α-cristobalite SiO2(101) surface with 4.9 single silanol groups per nm², band of the O-H stretch of weakly hydrogen-bonded OH bonded to Ru and Si (one mode per cell) at the reacting site after the step O-H* + Ru(EtCp)(dmpd) → O-Ru(dmpd)* + EtCpH (dmpd = 2,4-dimethylpentadienyl), cell area 1.6 nm² / r2SCAN+rVV10 (remark: not checked against measurements; the product may have lower forms) / IIR per cell (E ⊥ surface) 4.1 km/mol